{"formula": "silicon vacancy close to the Si(001)/Si2N2O interface", "case": "3.5 Å into the Si from interface 2, at a site bonded to 4 Si", "xc": "DFT (r2SCAN)", "remark": "one site in one model; a nearby site is lower; a lower state of another sort isn't counted; includes a wider rearrangement of the stack; its rebonding leaves an atom further out short of a bond; not converged with the cell's size; the same calculation in HSE06 missed its lab check", "energy of the +1/0 charge transition level above the valence-band maximum of silicon [eV]": 0.33}
{"formula": "Sb on Si's site near the interface of SiO2 on Si(001) (model 3)", "case": "1.2 Å into the amorphous SiO2 from interface 2, at a site bonded to 4 O", "xc": "hybrid DFT (HSE06)", "remark": "one site in one model; includes a wider rearrangement of the stack; not converged with the cell's size; this method missed its lab check", "energy of the +1/0 charge transition level above the valence-band maximum of silicon [eV]": 0.48, "CTL (+1/0) depth below the Si CBM [eV]": 0.64, "thermodynamic charge-state transition energy (+1/0) measured from the valence band top of amorphous SiO2 [eV]": 4.55, "conduction band minimum of amorphous SiO2 minus the (+1/0) charge transition level [eV]": 2.92, "energy of the 0/-1 charge transition level above the valence-band maximum of silicon [eV]": 0.82, "CTL (0/-1) depth below the Si CBM [eV]": 0.31}
{"formula": "O-vacancy–H complex near the interface of HfO2 on SiO2 on Si(001) (model 2)", "case": "0.0 Å into the Si from interface 1, the upper (001) face of Si against SiO2", "xc": "HISS", "remark": "one site in one model; a metastable level in HSE06; the same calculation in HSE06 missed its lab check", "energy of the +1/0 charge transition level above the valence-band maximum of silicon [eV]": 1.05, "energy of the 0/-1 charge transition level above the valence-band maximum of silicon [eV]": 1.20}
{"formula": "near-interface N vacancy in Si3N4/Si(111)", "case": "1.2 Å into the amorphous Si3N4 from interface 1, at a site bonded to 3 Si", "xc": "HISS", "remark": "one site in one model; a metastable level in HSE06; the same calculation in HSE06 missed its lab check", "energy of the 0/-1 charge transition level above the valence-band maximum of silicon [eV]": 0.26}